Formula & Symmetry & Case & Functional & Remark & Result \\
\hline
orthorhombic Ni2Pd4Ge3 & No. 38 & (001) in-plane biaxial strain of -2% & r²SCAN & - & first-shell Ni bond distance (max.) 3.107 Å \\
orthorhombic MnGa6 & No. 63 & - & r²SCAN & doubtful: it includes the strain energy of another functional's geometry & E_form 0.05 eV per atom \\
orthorhombic TaPtTe5 & No. 63 & (010) in-plane biaxial strain of -3% & r²SCAN+D3(BJ) & - & calculated band gap 0.00 eV \\
hexagonal Cu10AlCo & No. 189 & - & GGA-PBEsol & - & cell volume per atom 11.5 Å³/atom \\
orthorhombic Ge3SiC & No. 46 & - & PET-OMAD-S (machine-learned potential) & - & E_form 0.51 eV per atom \\
rhombohedral Tl4MnSnF12 & No. 166 & - & optB88-vdW & - & harmonic average of the effective mass of holes over crystal directions 2.230 m_0; maximum site-projected spin moment 2.638 μB \\
tetragonal Cu2GeAs2 & No. 122 & - & GGA-PBEsol & - & cell volume per atom 18.3 Å³/atom \\
YCrFeCoC & Pmmm & -3% biaxial strain in the (001) plane & PBEsol+DMFT & - & maximum dynamically screened moment of a d shell in the paramagnetic state 1.338 μB; largest instantaneous d-shell magnetic moment 2.300 μB; quasiparticle mass enhancement 2.276 \\